First-principles data

- InP, Si_In, defect charge of +1: HSE06 silicon–phosphorus distance for the 4 closest phosphorus neighbors 2.31 angstrom, Si–P stretching force constant for the 4 nearest P neighbors 6.0 eV/Å²